| compound | symmetry | case | functional | remark | result |
|---|---|---|---|---|---|
| Ba3CrN3 | #176 | - | SevenNet-0 (machine-learned potential) | - | volume 25 Å³ per atom |
| Ag2BaIn4Rh(11-20) surface | #166 | t_film = 9.2 Å | HSE06 | doubtful: it includes the strain energy of another functional's geometry | surface energy 0.6 J/m² |
| Hf6TiC5N2 | Cm | neutral N vacancy (next to 6 Hf), 42-atom cell | r²SCAN | - | density of states within about 0.4 eV of the Fermi level 0.189 states/eV per atom |
| Mo2ReSSe5 | #8 | freestanding sheet, 2 ML | rVV10 | - | cleavage energy 0.5 J/m² |
| Ga4O7Sr | #15 | gallium-site zinc (ZnGa) (site 1 of 2), 1/8 substitution | SevenNet-0 (machine-learned potential) | - | substitution energy 2.7 eV |
| AsIn3PSb | #6 | - | WC | - | calculated gap between filled and empty levels 0.000 eV |
| GaI4Na3 | #139 | gallium-site tin (SnGa), 1/4 substitution | LDA | doubtful | net spin moment of the cell 0.333 μB; largest spin moment on one atom 0.237 μB |
| BaSr2GaO4F | I4/mcm | Ge substituting for Ga, 1 in 4 | r²SCAN | - | lattice constant a 6.919 Å; lattice constant c 11.50 Å; mean distance from the doped site to its 4 nearest neighbours 1.926 Å; change in volume per atom 1.052 % |